Calculated properties

211 MAX phase Zr2CAl(10-10) surface, 8.5 Å thick film / GGA-PBEsol / average nearest-neighbor distance: 2.379 Å / z_max − z_min of the slab's atomic positions: 6.911 Å / smallest interatomic separation: 2.197 Å
TaSiC2 [P63mc] / vdW-DF-cx / density of states within about 0.2 eV of the Fermi energy: 0.335 states/eV per atom
MgSb2 [P21/m], (100) surface, 9.1 Å film / GGA-PBEsol / E_vac − EF: 4.38 eV
ZrTa2C3 [Immm], (001) surface, 14.5 Å film / AM05 / E_vac − EF: 4.02 eV
GaP / HSE06@PBE / theoretical VBM–CBM gap: 2.22 eV; vs expt.: band gap = 2.24 eV (300 K)
FeSb2, (010) thin film, thickness ≈ 13 Å, P substituted for the outermost Sb / GGA-PBEsol / average nearest-neighbor distance: 2.384 Å / distance between the outermost atomic planes: 10.39 Å / distance from a substituted site to the nearest host atom in the film: 2.128 Å
Ga2In2Se3Te [Pm], 2D form, thickness of 2 layers / HSE06@PBE / theoretical Eg^dir: 1.612 eV
Sn2Ni3Sb2 [C2/m] / GGA-PBEsol / enthalpy of formation: -0.25 eV atom⁻¹
Al4GeO8 [C2/m], (001) surface, 7.6 Å film / r²SCAN / average nearest-neighbor distance: 1.779 Å / z_max − z_min of the slab's atomic positions: 6.704 Å / smallest interatomic separation: 1.714 Å
SnSiO4 [C2221] / SevenNet-0 (machine-learned potential) / Debye temperature derived from elastic moduli: 281.6 K
PtZrSi2 [Pmc21] / GGA-PBEsol / min. optical phonon freq. at Γ (imag. as negative): -40.55 cm-1
FeSi-type RuGe(001) surface, 7.2 Å thick film / WC (remark: doubtful: it includes the strain energy of another functional's geometry) / γ_surf: 1.84 J/m^2